DFT results

* W₃GaC in Pm-3m, same cell size and shape as Mn₃GaC: DFT (PBEsol) density of states within about 0.2 eV of the Fermi level 0.450 states/eV per atom, Drude plasma energy (mean over directions) 6.178 eV, resistivity times mean free path, ρλ (mean over directions) 8.172 10⁻¹⁶ Ω m²
* HfTi₂NbN₄ in P2/m, strained +2.25% in shear between [100] and [010]: DFT (PBEsol) density of states within about 0.2 eV of the Fermi level 0.430 states/eV per atom
* TaNbC₂ in Pmm2, same cell size and shape as TaNbN₂: DFT-LDA density of states within about 0.2 eV of the Fermi level 0.709 states/eV per atom, mean Fermi velocity 4.022 10⁵ m/s
* MAX-phase Mo₂GaC, +2.4% equibiaxial strain in (0001): r2SCAN meta-GGA density of states within about 0.2 eV of the Fermi level 0.532 states/eV per atom